Task: estimate the DFT-HSE06 result for LuTiO3Cl in C2/m.
Answer: calculated least direct gap 4.83 eV

Task: estimate the PBEsol with the coupling to phonons result for ε-Ti2N in P42/mnm.
Answer: Sommerfeld coefficient γ 4.33 mJ/(mol K²)

Task: estimate the DFT-r2SCAN result for Na2PbS2 in P-3m1.
Answer: energy of formation -1.01 eV/atom

Task: estimate the DFT-r2SCAN result for Na6Ga19N18 in P3m1.
Answer: width of the clear window above the lowest plasmon 0.79 eV, width of the hyperbolic range of photon energy 0.34 eV, chroma C* 35, lightness L* 32, redness a* 35 and yellowness b* -4

Task: estimate the a learned potential, quasi-harmonic to first order, on a structure that the potential relaxed and DFT didn't result for orthorhombic sodium zirconium titanium nitride (NaZr2TiN4) in No. 65.
Answer: thermal expansion along c at 300 K by a learned potential 9.3 10⁻⁶/K

Q: What does DFT-HSE06 give for orthorhombic Li2GeSeS2 in No. 36?
A: The calculated band gap is 3.22 eV.

Q: What does r2SCAN+rVV10 give for monoclinic lithium yttrium selenide (LiYSe2) in No. 8?
A: The energy of formation is -1.95 eV/atom.

Task: estimate the r2SCAN+rVV10 result for hexagonal Rb3SeS2 in No. 189.
Answer: volume 35.3 Å³/atom

Q: What does PBEsol, quasi-harmonic to first order give for tetragonal terbium rhodium silicide (TbRhSi3) in No. 107?
A: The mean linear thermal expansion from 300 to 1000 K by PBEsol is 9.9 10⁻⁶/K, the mean linear thermal expansion at 300 K by PBEsol is 9.1 10⁻⁶/K, the mean Grüneisen parameter at 300 K by PBEsol is 1.60 and the thermal pressure coefficient at 300 K by PBEsol is 3.57 MPa/K.

Task: estimate the DFT-r2SCAN result for orthorhombic Hf2Ti4CN in No. 71.
Answer: net moment 0.00 μB/atom

Task: estimate the DFT-r2SCAN result for KAlS2 in Pna21.
Answer: volume 25.4 Å³/atom

Q: What does r2SCAN+rVV10 give for cubic YCr2Ga intermetallic in No. 225?
A: The net moment is 0.00 μB/atom.

Q: What does r2SCAN+rVV10 give for tetragonal thallium nickel telluride (TlNi2Te2) in No. 139?
A: The largest atomic moment is 0.48 μB, the magnetisation is 0.11 T, the size of the spin polarisation at Fermi level is 15 % and the lead of parallel spins over the best other order is 6 meV per magnetic atom.

Q: What does DFT-r2SCAN give for Ba8CaTe3O18 in P21/c (temperature: 300)?
A: The share of the heat-carrying phonons' scattering that is by four-phonon collisions at 300 K by the Boltzmann equation in r2SCAN is 20 % and the free path beyond which half of the heat is carried at 300 K by the Boltzmann equation in r2SCAN is 2.9 nm.

Q: What does r2SCAN+rVV10 give for rhombohedral HgTi2Si2N5 in No. 166?
A: The net moment is 0.00 μB/atom.

Q: What does DFT-r2SCAN give for Tl2Ba2O5 in Pnma?
A: The density-of-states mass of the electrons is 1.79 mₑ, the electron mass in the lightest direction is 0.78 mₑ, the electron mass in the heaviest direction is 1.35 mₑ, the electrons' distance to the next band at their edge is 0.72 eV, the density-of-states mass of the holes is 0.65 mₑ and the hole mass in the lightest direction is 0.53 mₑ.

Q: What does DFT-r2SCAN give for K3NaCl4 in P4/mbm?
A: The net moment is 0.00 μB/atom.

Task: estimate the DFT-r2SCAN result for β1-K2ThF6.
Answer: volume 15.8 Å³/atom

Q: What does r2SCAN, of the electrons alone, at long wavelengths give for rhombohedral Ag3AsBr6 in No. 148?
A: The refractive index is 2.402 and the birefringence is 0.154.

Task: estimate the PBEsol, from the optical spectrum result for hexagonal calcium palladium silicide (CaPd3Si2) in No. 191 (wavelength: 633, thickness: 10).
Answer: plasma energy of the free electrons 5.35 eV

Q: What does DFT-r2SCAN give for orthorhombic tantalum gallium boride (Ta3GaB4) in No. 59?
A: The density is 12.52 g/cm³, the energy above competing phases is 46 meV/atom, the cohesive energy is 7.11 eV/atom and the states at Fermi level is 0.19 per eV per atom.

Q: What does DFT-HSE06 give for Li4UO5 in I4/m?
A: The net moment is 0.00 μB/atom.

Task: estimate the HSE06+D3 result for WMo2Te6 in Cm.
Answer: calculated least direct gap 1.36 eV, density 9.12 g/cm³ and energy above competing phases 9 meV/atom

Q: What does a learned potential, harmonic, on a structure that the potential relaxed and DFT didn't give for hexagonal Pd2As?
A: The lowest optical phonon at Γ (negative if imaginary) by a learned potential is 76 cm⁻¹, the highest phonon at Γ without the LO shift by a learned potential is 222 cm⁻¹, the lowest phonon among the waves that double the cell (negative if imaginary) by a learned potential is 35 cm⁻¹, the most imaginary phonon (negative, or 0 if there is none) by a learned potential is 0 cm⁻¹, the top of the phonon spectrum by a learned potential is 240 cm⁻¹ and the mean phonon frequency by a learned potential is 134 cm⁻¹.